DFT results

HSE06 gives GaY6As2Se3 in C2/m a density of states within about 0.4 eV of the Fermi energy of 0.240 states/eV per atom.

mBEEF predicts that the (10-10) surface of MgSc2SnO6 in P-3m1 (11.6 Å film) has an E_vac − E_CBM of 3.74 eV.

r2SCAN gives lutetium at the platinum position (LuPt) in pyrite PtN2 (1 in every 8 substituted) a unit-cell edge length a of 4.902 Å, an average distance from the dopant site to its 6 nearest neighbors of 2.244 Å and a ΔV_atom/V_atom of 4.665 %.

r2SCAN gives AuAg5CuPd in Fmm2 a mixing energy relative to PdCuAu6 and PdCuAg6 in the I4/mmm structure of -19.48 meV/atom.

PBEsol gives neutral bismuth on the calcium site (BiCa) in Bi4GaCa2 in I4/mmm (28-atom cell, chemical potentials of the pure elements) an E_f of 2.39 eV.

LDA predicts that a neutral vacancy on the germanium sublattice (VGe) (site 3 of 9) in ordered Sn0.4375Ge0.5625 in P3m1 (simulation box of 48 atoms) has a maximum local spin moment of 0.000 μB.

HSE06+D3(BJ) predicts that neutral titanium on the hafnium site (TiHf) in TiHf2S2Se4 in P-3m1 (simulation box of 36 atoms) (remark: doubtful: the average over energy may be far from the value at the Fermi level itself, and can even change the other way) has a density of states within about 0.4 eV of the Fermi energy of 0.087 states/eV per atom.

PET-MAD-S 1.6 (machine-learned potential) predicts that PbF3 in Fm-3m has an average volume per atom of 23.1 Å3/atom.

r2SCAN gives a neutral In-on-Y antisite (8-fold site) in Y3ScIn4 in P4/mmm (32-atom cell, from the pure elements) an E_f of 1.21 eV.

HSE06 predicts that a neutral F vacancy (site 2 of 3) in AgRhF5 in C2/c (28-atom cell) has a density of states within about 0.4 eV of the Fermi energy of 0.115 states/eV per atom, a spin polarization ratio near the Fermi energy of -97.22 %, a net spin magnetisation per cell of 3 μB and a maximum local spin moment of 0.586 μB.

HSE06 predicts that potassium at the barium position (KBa) in Bi3PtBa in P1 (1 in every 6 substituted) has a density of states within about 0.4 eV of the Fermi energy of 0.414 states/eV per atom.

r2SCAN gives Ge2Mg2S3Te in Cm an E_f of -0.76 eV per atom.

r²SCAN+rVV10 gives selenium at the nickel position (SeNi) in spinel Ni2GeO4 (12.5% Se-doped) a net spin magnetisation per cell of 14 μB and a maximum local spin moment of 1.687 μB.

PBEsol predicts that neutral hafnium on the molybdenum site (HfMo) in MoHfSb in I4/mmm (simulation box of 30 atoms) has a density of states within about 0.4 eV of the Fermi energy of 0.443 states/eV per atom.

PBEsol predicts that zinc at the germanium position (ZnGe) in CaIrO3-type MgGeO3 (1 in every 6 substituted) has a net spin magnetisation per cell of 2 μB and a maximum local spin moment of 0.255 μB.

SevenNet-0 (machine-learned potential) gives S substituting for O (site 1 of 2) in Na5PuO6 in C2/m (1 in 18) a ΔE_sub of 3.06 eV.